According to PBEsol-1/2, monoclinic BeZnGe2As4 (Pc) has an E_g^dir − E_g (PBEsol-1/2) of 0.15 eV.